Computed values

At the PBE0-D3(BJ) level, the gas-phase reaction SiH3(GeH3) → SiH2 + GeH4 shows a ΔH_rxn at 298 K of 257.5 kJ mol⁻¹ and a reaction entropy at 298 K and 1 bar of 133 J/(mol K).

At the ωB97M-V//ωB97X-D3(BJ) (ωB97X-V for some structures) level, the bimolecular oxidative-addition reaction between Ru(C6H6)(g) and NH3(g) producing RuH(C6H6)(NH2)(g) (remark: this method missed its lab check on transition metals' reaction enthalpies) shows a Δ_rH(298 K) of -149.8 kJ mol⁻¹, a molar Gibbs energy change on reaction at 100 °C and a pressure of 1 bar of -92.3 kJ mol⁻¹, a molar Gibbs energy change on reaction at 200 °C and a pressure of 1 bar of -76.7 kJ mol⁻¹, a molar Gibbs energy change on reaction at 300 °C and a pressure of 1 bar of -61.1 kJ mol⁻¹ and a molar Gibbs energy change on reaction at 400 °C and a pressure of 1 bar of -45.7 kJ mol⁻¹.

At the r2SCAN-D4//PBE0-D3(BJ) level, the gas-phase reaction Nb(OtBu)5 → Nb(OH)(OtBu)4 + Me2C=CH2 (remark: not checked against measurements) shows a ΔH_rxn at 298 K of 58.1 kJ mol⁻¹.

According to r2SCAN+rVV10//PBE0-D3(BJ), the gas-phase reaction SiClI3 → SiClI2 + I has a Δ_rH(298 K) of 264.6 kJ mol⁻¹.